Ca2AuSb in Fm-3m, Ca vacancy by r2SCAN+rVV10 with HSE06 band edges → E(0/1−) - E$_{VBM}$ 0.00 eV, E$_{CBM}$ - E(0/1−) 0.36 eV, E(1−/2−) - E$_{VBM}$ 0.00 eV, E$_{CBM}$ - E(1−/2−) 0.35 eV
hexagonal C3 Co1 N3 Sr3 in P6$_{3}$/m, Si$_{\mathrm{N}}$ by r2SCAN with HSE06 band edges (remark: further charges may be stable) → E(0/1−) - E$_{VBM}$ 0.81 eV, E$_{CBM}$ - E(0/1−) 0.88 eV
orthorhombic Ag1 Rb1 Se4 in P2$_{1}$2$_{1}$2$_{1}$, Br$_{\mathrm{Se}}$, site 4a at 0.19 0.86 0.1 by HSE06 hybrid DFT → E(1+/0) - E$_{VBM}$ 0.62 eV, E$_{CBM}$ - E(1+/0) 1.33 eV, E(0/1−) - E$_{VBM}$ 0.98 eV, E$_{CBM}$ - E(0/1−) 0.97 eV
orthorhombic Ca1 O4 Y2 in Cmcm, N$_{\mathrm{O}}$, site 4a at 0 0 0 by HSE06 hybrid DFT → E(1+/0) - E$_{VBM}$ 0.82 eV, E$_{CBM}$ - E(1+/0) 3.90 eV, E(0/1−) - E$_{VBM}$ 2.02 eV, E$_{CBM}$ - E(0/1−) 2.70 eV
cubic ZnTe, Cl$_{\mathrm{Te}}$-H$_{\mathrm{i}}$ by HSE06 hybrid DFT (remark: the host may rearrange around Cl_Te(-1)) → association energy (energy released on pairing) for Fermi level at the conduction band minimum 0.33 eV
Bi3O2S3 in I4/mmm, neutral O vacancy, O-rich by r2SCAN+rVV10 → formation energy before geometry optimization 3.90 eV, net moment change 0.0 Bohr magnetons
huanzalaite (MgWO$_{4}$), Nb$_{\mathrm{W}}$ by r2SCAN with HSE06 band edges → unpaired electron number in the q = +3 state 0.00, unpaired electron number in the q = +1 state 0.00, unpaired electron number in the q = 0 state 1, unpaired electron number in the q = -1 state 0.00
monoclinic Ge2 Ir1 Y2 in C2/m, (001) surface, YGe-terminated, with YIr beneath by r2SCAN meta-GGA → E$_{vac}$ − E$_{F}$ 3.46 eV
monoclinic Al2 Cu2 Se1 Te3 in C2 by r2SCAN+rVV10 with HSE06 band edges → p-type doping limit above the VBM -0.21 eV, n-type pinning energy below the conduction band minimum 1.20 eV
Y3ScO6 in Cmc21, (110) surface, ending in O over YO, from the bulk band edges by r2SCAN meta-GGA → electron affinity 1.13 eV
triclinic As1 S2 in P-1, (010) surface, S-terminated, with S and As beneath, from the bulk band edges by r2SCAN+rVV10 → electron affinity 4.07 eV
triclinic F2 O3 Te2 in P-1, Cl$_{\mathrm{O}}$, site 2i at 0.01 0.87 0.7, in the growth that favours it most by r2SCAN+rVV10 with HSE06 band edges (remark: further charges may be stable) → defect formation energy at mid-gap 1.17 eV
Ba7Zr(BO3)6 in R-3, interstitial O by HSE06 hybrid DFT → E(1+/0) - E$_{VBM}$ 0.44 eV, E$_{CBM}$ - E(1+/0) 5.30 eV, E(0/2−) - E$_{VBM}$ 2.81 eV, E$_{CBM}$ - E(0/2−) 2.93 eV
TiRh3 in Pm-3m, neutral Rh vacancy, Rh-rich by r2SCAN meta-GGA → formation energy before geometry optimization 2.67 eV, net moment change 0.0 Bohr magnetons
hexagonal Ba1 Pd5 in P6/mmm, (10-10) surface, terminated by half a layer of BaPd, with Pd beneath by r2SCAN meta-GGA → specific surface energy 1.29 J m⁻²
wurtzite ZnO in P63mc, Mg on Zn's site next to interstitial H by HSE06 hybrid DFT (remark: shallow levels aren't counted) → only thermodynamically stable charge state 1 e